Simulation summary

antipolar o-Hf0.5Zr0.5O2 (Pbca) with 6.25% of cation sites occupied by Al and 6.25% by Ta, εxx = εyy = +2% referred to the polar phase's (001) plane, this phase's own lowest-energy orientation, one SQS realization, Hf14Zr14Al2Ta2O64 | r²SCAN+rVV10 (remark: not checked against measurements) | minimum pseudocubic lattice parameter 4.896 Å | median of the three pseudocubic lattice parameters 5.098 Å | largest of the three pseudocubic cell lengths 5.357 Å
polar orthorhombic (Pca21) ZrO2 with La on 6.25% of the cation sites and Nb on 6.25% of the cation sites, clamped to the polar phase's (001) plane at 0% biaxial strain, in its own lowest orientation, one quasi-random Zr28La2Nb2O64 cell | r2SCAN (remark: not checked against measurements) | minimum pseudocubic lattice parameter 5.108 Å | median of the three pseudocubic lattice parameters 5.132 Å | largest of the three pseudocubic cell lengths 5.312 Å
ZrO2:Ca (6.25 cat%) in the monoclinic P21/c phase with compensating V_O on 3.12% of sites, εxx = εyy = 0% referred to the polar phase's (001) plane, this phase's own lowest-energy orientation, one SQS realization, Zr30Ca2O62 | r2SCAN (remark: not checked against measurements) | minimum pseudocubic lattice parameter 5.101 Å | median of the three pseudocubic lattice parameters 5.239 Å | largest of the three pseudocubic cell lengths 5.364 Å
monoclinic (P21/c) HfO2 with Y on 6.25% of the cation sites and H on 3.12% of the anion sites, stress-free, one quasi-random Hf30Y2O62H2 cell | HSE06 (remark: not checked against measurements) | minimum pseudocubic lattice parameter 5.146 Å | median of the three pseudocubic lattice parameters 5.177 Å | largest of the three pseudocubic cell lengths 5.318 Å
Ce-doped antipolar orthorhombic Pbca HfO2 with 12.5% of the cation sites occupied by Ce, εxx = εyy = 0% referred to the polar phase's (001) plane, this phase's own lowest-energy orientation, one SQS realization, Hf28Ce4O64 | r2SCAN (remark: not checked against measurements) | minimum pseudocubic lattice parameter 5.085 Å | median of the three pseudocubic lattice parameters 5.106 Å | largest of the three pseudocubic cell lengths 5.289 Å
antipolar orthorhombic (Pbca) Hf0.75Zr0.25O2 with Ca on 6.25% of the cation sites and compensating vacancies on 3.12% of the O sites, stress-free, one quasi-random Hf23Zr7Ca2O62 cell | r2SCAN (remark: not checked against measurements) | minimum pseudocubic lattice parameter 5.017 Å | median of the three pseudocubic lattice parameters 5.109 Å | largest of the three pseudocubic cell lengths 5.257 Å
non-polar orthorhombic Hf0.75Zr0.25O2 (space group Pbcn) doped with 6.25 cat.% Sc and charge-balanced by oxygen vacancies on 1.56% of oxygen sites, fully relaxed, single Hf23Zr7Sc2O63 SQS | r2SCAN (remark: not checked against measurements) | minimum pseudocubic lattice parameter 4.933 Å | median of the three pseudocubic lattice parameters 5.226 Å | largest of the three pseudocubic cell lengths 5.713 Å
nonpolar orthorhombic Pbcn polymorph of HfO2 in which Al occupies 6.25% of the metal positions and H occupies 3.12% of the anion positions, fully relaxed, single Hf30Al2O62H2 SQS | PBEsol (remark: not checked against measurements) | minimum pseudocubic lattice parameter 4.897 Å | median of the three pseudocubic lattice parameters 5.165 Å | largest of the three pseudocubic cell lengths 5.681 Å
antipolar orthorhombic (Pbca) Hf0.5Zr0.5O2 with N on 3.12% of the anion sites and compensating vacancies on 1.56% of the O sites, clamped to the polar phase's (001) plane at -2% biaxial strain, in its own lowest orientation, one quasi-random Hf16Zr16O61N2 cell | PBEsol (remark: not checked against measurements) | minimum pseudocubic lattice parameter 4.935 Å | median of the three pseudocubic lattice parameters 5.134 Å | largest of the three pseudocubic cell lengths 5.244 Å
polar o-Hf0.5Zr0.5O2 with 6.25% of the cations replaced by Sr and 3.12% of the O sites left vacant as compensation, εxx = εyy = +2% referred to the polar phase's (111) plane, this phase's own lowest-energy orientation, one SQS realization, Hf15Zr15Sr2O62 | LDA (remark: not checked against measurements; the best-oriented polar phase is strongly distorted) | minimum pseudocubic lattice parameter 5.062 Å | median of the three pseudocubic lattice parameters 5.090 Å | largest of the three pseudocubic cell lengths 5.204 Å
tetragonal (P42/nmc) ZrO2 with La on 3.12% of the cation sites and V on 3.12% of the cation sites, stress-free, one quasi-random Zr30LaVO64 cell | HSE06 (remark: not checked against measurements) | minimum pseudocubic lattice parameter 5.092 Å | median of the three pseudocubic lattice parameters 5.098 Å | largest of the three pseudocubic cell lengths 5.224 Å
(Al, F)-codoped Hf0.5Zr0.5O2 in the antipolar Pbca structure (6.25% cation and 3.12% anion substitution, respectively), fully relaxed, single Hf15Zr15Al2O62F2 SQS | r2SCAN (remark: not checked against measurements) | minimum pseudocubic lattice parameter 5.015 Å | median of the three pseudocubic lattice parameters 5.073 Å | largest of the three pseudocubic cell lengths 5.215 Å
antipolar orthorhombic (Pbca) ZrO2 with La on 6.25% of the cation sites and compensating vacancies on 1.56% of the O sites, clamped to the polar phase's (001) plane at 0% biaxial strain, in its own lowest orientation, one quasi-random Zr30La2O63 cell | LDA (remark: not checked against measurements) | minimum pseudocubic lattice parameter 5.041 Å | median of the three pseudocubic lattice parameters 5.063 Å | largest of the three pseudocubic cell lengths 5.239 Å
polar o-HfO2 with 6.25% of the cations replaced by Gd and 1.56% of the O sites left vacant as compensation, εxx = εyy = +1% referred to the polar phase's (001) plane, this phase's own lowest-energy orientation, one SQS realization, Hf30Gd2O63 | r2SCAN (remark: not checked against measurements) | minimum pseudocubic lattice parameter 5.030 Å | median of the three pseudocubic lattice parameters 5.100 Å | largest of the three pseudocubic cell lengths 5.320 Å
tetragonal (P42/nmc) HfO2 co-doped with 9.38 at.% Al and 9.38 at.% V (cation basis), fully relaxed, single Hf26Al3V3O64 SQS | r²SCAN+rVV10 (remark: not checked against measurements; the tetragonal cell is distorted, and is tetragonal only on average) | minimum pseudocubic lattice parameter 4.996 Å | median of the three pseudocubic lattice parameters 5.021 Å | largest of the three pseudocubic cell lengths 5.243 Å
antipolar orthorhombic (Pbca) ZrO2 doped with 6.25 cat.% Lu, charge-compensated by oxygen vacancies on 1.56% of the O sites, εxx = εyy = -2% referred to the polar phase's (001) plane, this phase's own lowest-energy orientation, one SQS realization, Zr30Lu2O63 | r2SCAN (remark: not checked against measurements) | minimum pseudocubic lattice parameter 4.981 Å | median of the three pseudocubic lattice parameters 5.183 Å | largest of the three pseudocubic cell lengths 5.287 Å
polar orthorhombic (Pca21) HfO2 with N on 3.12% of the anion sites and compensating vacancies on 1.56% of the O sites, clamped to the polar phase's (001) plane at -2% biaxial strain, in its own lowest orientation, Hf32O61N2 cell | r²SCAN+rVV10 (remark: not checked against measurements) | minimum pseudocubic lattice parameter 4.919 Å | median of the three pseudocubic lattice parameters 5.123 Å | largest of the three pseudocubic cell lengths 5.251 Å
monoclinic (P21/c) ZrO2 supercell with 6.25 Al atoms per 100 cation sites and 1.56 compensating vacancies per 100 O sites, with the dopants filling consecutive cation planes stacked along [001] of the polar phase, Zr30Al2O63 periodic cell, no epitaxial constraint, relaxed lattice | HSE06 (remark: not checked against measurements) | minimum pseudocubic lattice parameter 5.139 Å | median of the three pseudocubic lattice parameters 5.167 Å | largest of the three pseudocubic cell lengths 5.326 Å
antipolar orthorhombic (Pbca) ZrO2 with Y on 12.5% of the cation sites and compensating vacancies on 3.12% of the O sites, clamped to the polar phase's (001) plane at +2% biaxial strain, in its own lowest orientation, one quasi-random Zr28Y4O62 cell | r²SCAN+rVV10 (remark: not checked against measurements) | minimum pseudocubic lattice parameter 5.011 Å | median of the three pseudocubic lattice parameters 5.203 Å | largest of the three pseudocubic cell lengths 5.388 Å
La,Sc-codoped t-ZrO2 (P42/nmc) with 3.12% La and 3.12% Sc on the cation sublattice and 1.56% of O sites vacant for charge compensation, fully relaxed, single Zr30LaScO63 SQS | r2SCAN (remark: not checked against measurements) | minimum pseudocubic lattice parameter 5.117 Å | median of the three pseudocubic lattice parameters 5.120 Å | largest of the three pseudocubic cell lengths 5.228 Å
tetragonal (P42/nmc) HfO2 co-doped with 6.25 at.% Sr and 12.5 at.% Nb (cation basis), fully relaxed, single Hf26Nb4Sr2O64 SQS | PBEsol (remark: not checked against measurements; the tetragonal cell is distorted, and is tetragonal only on average) | minimum pseudocubic lattice parameter 5.067 Å | median of the three pseudocubic lattice parameters 5.092 Å | largest of the three pseudocubic cell lengths 5.282 Å
Al,Gd-codoped t-Hf0.5Zr0.5O2 (P42/nmc) with 3.12% Al and 3.12% Gd on the cation sublattice and 1.56% of O sites vacant for charge compensation, fully relaxed, single Hf15Zr15AlGdO63 SQS | PBEsol (remark: not checked against measurements) | minimum pseudocubic lattice parameter 5.068 Å | median of the three pseudocubic lattice parameters 5.070 Å | largest of the three pseudocubic cell lengths 5.171 Å
Mg-W co-doped m-HfO2 (P21/c), 3.12 cat% Mg and 3.12 cat% W, fully relaxed, single Hf30MgWO64 SQS | PBEsol (remark: not checked against measurements) | minimum pseudocubic lattice parameter 5.090 Å | median of the three pseudocubic lattice parameters 5.165 Å | largest of the three pseudocubic cell lengths 5.265 Å
antipolar orthorhombic (Pbca) Hf0.5Zr0.5O2 doped with 3.12 cat.% Ba, charge-compensated by oxygen vacancies on 1.56% of the O sites, εxx = εyy = 0% referred to the polar phase's (111) plane, this phase's own lowest-energy orientation, one SQS realization, Zr16Hf15BaO63 | LDA (remark: not checked against measurements) | minimum pseudocubic lattice parameter 4.985 Å | median of the three pseudocubic lattice parameters 5.051 Å | largest of the three pseudocubic cell lengths 5.217 Å